Crystal	Symmetry	System	Functional	Remark	Result
dissociation of adsorbed AlBrCl into AlBr* and Cl* on Al-terminated Al3Ti(110)	-	-	harmonic transition-state theory on rev-vdW-DF2	this method missed its lab check on barriers	log10 of the forward rate constant in s⁻¹ at 200 °C 8.5; log10 of the forward rate constant in s⁻¹ at 300 °C 9.2; log10 of the forward rate constant in s⁻¹ at 400 °C 9.7; log10 of the reverse rate coefficient in s⁻¹ per surface site at 300 °C, for unit coverages of the reacting species 12.3
the gas-phase reaction cyclo[CH2CHCHCH2CHCHCHCH] → cyclo[CHCHCHCHCHCHCHCH] + H2	-	-	PBE0-D3(BJ)	the same calculation in ωB97M-V missed its lab check on main-group barriers	ΔH‡_298 (single step) 280.0 kJ/mol; single-step activation entropy at 298 K and 1 bar 0 J/(mol K)
Ru	No. 194	solute Si on the (0001) surface, unreconstructed vicinal (01-19) surface with alternating A and B steps, mean terrace width 10.5 Å, Si substituting for an edge Ru atom of the close-packed B step (triangular microfacet), one Si per 8.1 Å of step length	PBEsol	converged only to about 0.04 eV	ΔΦ relative to the clean surface 0.01 eV
pristine MgO(100) surface	-	ligand transfer O* + SOCl2 → O-SOCl* + Cl*, which hands Cl to a top Mg atom (originally bonded to 5 O), periodic surface cell, 1.41 nm² in area	r²SCAN+rVV10	not checked against measurements; the ligand ends on another atom	energy change from the separated reactants to the product -1.10 eV
Ge(100)-(2×1), with one OH and one H on each dimer, and every OH on the same side of the row	-	band of the O-H stretch of OH bonded to Ge (one mode per cell) at the reacting site after the step O-H* + Hf(NEtMe)4 → O-Hf(NEtMe)3* + HNEtMe, 1.3 nm² cell	r²SCAN+rVV10	the product may have lower forms	average interatomic distance in the bonds that stretch 0.967 Å; k∥ (Cartesian, interatomic, along the bond) 48.3 eV/Å²
clean (111) facet of Cu	-	reaction Hf(NEtMe)4 → C12H31HfN4* + H* (by C-H scission; Hf(NEtMe)4 = tetrakis(ethylmethylamido)hafnium) at a full inhibitor layer of acetic acid (bound by AcOH → C2H3O2* + ½ H2; 6.7 per nm²), less one molecule per cell,, 1.48 nm² of surface per supercell	r²SCAN+rVV10	not checked against measurements; an unconfirmed saddle; the inhibitors move aside, over an unknown barrier	ΔETS (vs. separated reactants) 0.60 eV; Ea from the adsorbed state 1.39 eV; ΔETS = ETS(with inhibitor) − ETS(without inhibitor), best site on each surface 1.93 eV
amorphous GaZnO_x (Ga/Zn = 2/1)	-	Ga atom (neighbours O at 1.83, 1.86 and 1.87 Å; nearest metal Zn at 2.64 Å; 4.53 Å from the defect) with the most spin in its sphere at an O vacancy holding one H (charge 0; as H on metal; the missing O was bonded to 2 Ga and 1 Zn; nearest metals Ga at 1.9 Å, Ga at 2.0 Å, Zn at 2.1 Å, Ga at 2.6 Å and Zn at 3.1 Å)	LAK on r²SCAN geometries	a learned potential made the glass; this form is never the stable one in HSE06	site-projected s spin magnetisation (PAW sphere) 0.114 electrons; p-orbital spin population in the atom's PAW sphere 0.110 electrons; d contribution to the atomic spin moment inside the PAW sphere 0.006 electrons
Hf3Sb	I-4	r2SCAN structure	HSE06 + Boltzmann transport with a constant mean free path	not checked against measurements	[ρ(B) − ρ(0)]/ρ(0) (orbital, B ⊥ J, mean of three axes, Bλ = 100 T nm) 2.1 %; [ρ(B) − ρ(0)]/ρ(0) (orbital, B ⊥ J, mean of three axes, Bλ = 1000 T nm) 50 %; three-axis-averaged longitudinal orbital magnetoresistance at Bλ = 100 T·nm 0.93 %; three-axis-averaged longitudinal orbital magnetoresistance at Bλ = 1000 T·nm 19 %
the gas-phase dissociative electron attachment e⁻ + GaMe2(Me-amd) → GaMe(Me-amd) + CH3⁻	-	Me-amd: N,N'-dimethylacetamidinato	r²SCAN-D4//ωB97X-D3(BJ)	not checked against measurements	0 K thermochemical threshold energy 3.17 eV
electron-impact ion-pair formation from gas-phase Ge(CF3) giving Ge⁺ + CF3⁻	-	-	PBE0-D3(BJ)//ωB97X-D3(BJ)	not checked against measurements	0 K thermochemical threshold energy 8.80 eV
two-atom system of uncharged Al and Si in free space	-	most stable electronic state found, E = 0 for the dissociated atoms	scalar-relativistic r²SCAN	not checked against measurements	V(r = 1.5 Å) 7.193 eV; V(r = 1.6 Å) 4.082 eV; V(r = 1.8 Å) 0.336 eV; V(r = 2 Å) -1.619 eV; V(r = 2.2 Å) -2.518 eV
one C atom on free-standing monolayer h-BN with a divacancy	-	-	RPBE-D3(0) on r²SCAN+rVV10 geometries	barely checked against measurements	binding energy Eb at the lowest-energy site (with respect to the isolated atom, positive for binding) 8.84 eV
V_O defect in amorphous In-Ga-Zn oxide, In/Ga/Zn = 3/1/1	-	mean over 3 sites with 4 In around the O site, Fermi level at the conduction band minimum, against ½O2	HSE06	a learned potential made the glass; not checked against measurements; some of its traps are shallow in r2SCAN, and may ionise in a larger cell	formation energy in charge state 0 3.22 eV
As1 Ga1	-	Sn–vacancy defect pair (Sn_Ga–V_Ga), charge -2, atom: Sn with 4 As at 2.59 to 2.63 Å, part of the defect	HSE06 ΔSCF on r²SCAN geometries	such values missed their lab check, which had only other elements; one k-point can split like atoms by about 0.3 eV	ΔEB(Sn 3d) relative to Sn_Ga (q = +1) -0.85 eV
(101) face of alpha-cristobalite SiO2 carrying 4.9 hydroxyls per square nanometre as single silanols	-	Al atom (bonded to 3 C, and to O of the surface) of intact adsorbed Al(iBu)3, surface coverage 0.61 nm⁻²	r²SCAN on r²SCAN+rVV10 geometries	-	ground-state partial charge on Al from Bader analysis 2.29 e; Bader charge on core-ionised Al, counting the hole's positive charge 2.33 e; change in adsorbate Bader electron population from the ground state to the core-hole state (overestimates electron transfer) 0.11
a-Al2O3 (7.2 OH/nm²)	-	HfCl4 adsorbed on a full inhibitor layer of aniline (bound by aniline + OH* → C6H6N* + H2O; 4.5 per nm²), less one molecule per cell,, 1.11 nm² of surface per supercell	transition-state theory on ωB97M-V//r²SCAN+rVV10	not checked against measurements; one patch of a glass that a learned potential made; the slab has a lower form; with estimated vibrations	Arrhenius Ea for molecular desorption at 250 °C 1.79 eV; log10 of the first-order rate constant for molecular desorption in s⁻¹ at 150 °C -4.3; log10 of the first-order rate constant for molecular desorption in s⁻¹ at 250 °C -0.2; log10 of the first-order rate constant for molecular desorption in s⁻¹ at 350 °C 2.5
the reaction BHOH* → BH* + OH* on Mo(110)	-	-	rev-vdW-DF2	not checked against measurements	reaction energy relative to isolated adsorbed species, without coadsorbate interactions -0.11 eV
gaseous BH2(NCO)	-	name: (isocyanato)borane	ωB97X-D3(BJ)	-	zero-point energy correction 0.931 eV; harmonic frequency of the softest vibrational mode 97 1/cm; highest harmonic frequency ω_max 2699 1/cm
acid hydrolysis of the Si–Si bond in the silicon cluster model Si(OH)3-SiH3 by H3O⁺ in aqueous solution	-	associative attack at 1 molar etchant, with 3 more water molecules included explicitly	LC-ωPBE-D3(BJ)/SMD//B3LYP-D4	this method missed its lab check; the change with temperature is unreliable; probably too high, as the hydronium must stay beside the bond	log10(k_Eyring/s⁻¹) per bond at 80 °C with 1 mol/L etchant -11.8; log10(k_Eyring/s⁻¹) per bond at 160 °C with 1 mol/L etchant -9.1
two-atom system of uncharged Mo and La in free space	-	most stable electronic state found, E = 0 for the dissociated atoms	scalar-relativistic LDA	not checked against measurements	V(r = 0.8 Å) 631.1 eV; V(r = 0.9 Å) 397.0 eV; V(r = 1 Å) 251.4 eV; V(r = 1.1 Å) 157.5 eV; V(r = 1.2 Å) 98.68 eV; V(r = 1.3 Å) 60.76 eV
a-Ta2O5 (4.7 OH/nm²)	-	reaction O-H* + MoCl5 → O-MoCl4* + HCl at a full inhibitor layer of butylphosphonic acid (bound by BuPO3H2 + OH* → PC4H10O3* + H2O; 4.7 per nm²), less one molecule per cell,, 1.27 nm² surface unit cell, gas-phase pressure of 10 Pa	transition-state theory on optB88-vdW//r²SCAN+rVV10	not checked against measurements; from a constrained structure, not a true saddle; one patch of a glass that a learned potential made; the reference layer relaxed to a lower form; the slab has a lower form; with estimated vibrations	common logarithm of the forward reaction rate coefficient (per second, from the adsorbed state) at 400 °C -5.6
gaseous tBuCl	-	name: tert-butyl chloride	r²SCAN-D4//ωB97X-D3(BJ)	not checked against measurements	adiabatic electron affinity EA_ad (anion fragments into a weakly bound complex) 0.51 eV; E(neutral) − E(anion) at the optimised anion geometry (weakly bound fragments) 2.94 eV
gas-phase dissociative attachment (e + W(C6H6)(CO)2 → CO + W(C6H6)(CO)⁻)	-	-	ωB97M-V//ωB97X-D3(BJ)	not checked against measurements; a ground state's spin is unsure	0 K thermochemical threshold energy 1.42 eV
amorphous TiO2 with 4.1 OH per nm²	-	tetrakis(dimethylamido)titanium adsorbed on a full inhibitor layer of aniline (bound by aniline + OH* → C6H6N* + H2O; 2.7 per nm²), less one molecule per cell,, 1.46 nm² cell	transition-state theory on r²SCAN+rVV10	not checked against measurements; one patch of a glass that a learned potential made; with estimated vibrations	Arrhenius Ea for molecular desorption at 250 °C 1.52 eV; log10 of the prefactor of molecular desorption in s⁻¹ at 250 °C 21.4; log10 of the first-order rate constant for molecular desorption in s⁻¹ at 150 °C 3.2; log10 of the first-order rate constant for molecular desorption in s⁻¹ at 250 °C 6.7; log10 of the first-order rate constant for molecular desorption in s⁻¹ at 350 °C 9.0